DFT results

amorphous Al2O3 with 7.2 OH per nm², isopropanol adsorbed, 1.11 nm² cell | optB88-vdW//r2SCAN+rVV10 (remark: not checked against measurements; one patch of a glass that a learned potential made; the slab has a lower form) | E_ads of the molecule (negative = bound): -1.26 eV
amorphous SiO2 with 4.1 OH per 100 Å² of surface, bis(cyclopentadienyl)cobalt adsorbed on a full inhibitor layer of bis(dimethylamino)dimethylsilane (bound by SiMe2(NMe2)2 + H* → SiC4H12N* + C2H7N; 2.1 per nm²), in-plane cell area 1.45 nm² | optB88-vdW//r2SCAN+rVV10 (remark: not checked against measurements; one patch of a glass that a learned potential made; the slab has a lower form) | E_ads of the molecule (negative = bound): -0.97 eV
Cu native-oxide surrogate, Cu2O(100) with 5.6 bridging OH per square nanometer, HfCl4 adsorbed on a full inhibitor layer of acetic acid (bound by AcOH + OH* → C2H3O2* + H2O; 5.6 per nm²), less one molecule per cell,, in-plane cell area 1.43 nm² | rev-vdW-DF2//r2SCAN+rVV10 (remark: not checked against measurements; includes a rearrangement of the surface) | E_ads of the molecule (negative = bound): -1.34 eV
bare Ru(10-10), aniline adsorbed, 0.92 nm² cell | optB88-vdW//r2SCAN+rVV10 (remark: not checked against measurements; its electronic state is in doubt; r2SCAN+rVV10's magnetism here may be an artefact) | E_ads of the molecule (negative = bound): -2.62 eV